1. gas-phase ion-pair formation e⁻ + GeMe2(vinyl) → GeMe(vinyl)⁺ + CH3⁻ + e⁻: B2GP-PLYP-D3(BJ)//ωB97X-D3(BJ) (remark: not checked against measurements) thermochemical onset at 0 K 9.80 eV
2. the gas-phase dissociative electron attachment e⁻ + BBr3(py) → BBr3⁻ + pyridine, py: pyridine: PBE0-D3(BJ)//ωB97X-D3(BJ) (remark: not checked against measurements) thermochemical onset at 0 K 0.32 eV
3. gas-phase electron-impact dissociative ionization COBr + e⁻ → Br⁺ + CO + 2e⁻: CCSD(T)//ωB97X-D3(BJ) (remark: not checked against measurements) thermochemical onset at 0 K 11.51 eV
4. gas-phase negative ion formation via e⁻ + CFClBr2 → CFBr2⁻ + Cl: r2SCAN-D4//ωB97X-D3(BJ) (remark: not checked against measurements) thermochemical onset at 0 K 0.74 eV
5. gas-phase negative ion formation via e⁻ + ZrOCl2 → ZrOCl⁻ + Cl: CCSD(T)//ωB97X-D3(BJ) (remark: not checked against measurements) thermochemical onset at 0 K 3.35 eV
6. gas-phase dissociative electron attachment e⁻ + LaH(OMe)2 → LaH(OMe) + OCH3⁻: CCSD(T)//ωB97X-D3(BJ) (remark: not checked against measurements) thermochemical onset at 0 K 3.30 eV
7. gas-phase electron-impact dissociative ionization SbH2I + e⁻ → H⁺ + SbHI + 2e⁻: CCSD(T)//ωB97X-D3(BJ) (remark: not checked against measurements) thermochemical onset at 0 K 16.26 eV
8. Mg(SH)⁺ formation from gas-phase MgCl(SH) (e⁻ + MgCl(SH) → Mg(SH)⁺ + Cl + 2e⁻): PBE0-D3(BJ)//ωB97X-D3(BJ) (remark: not checked against measurements) thermochemical onset at 0 K 12.00 eV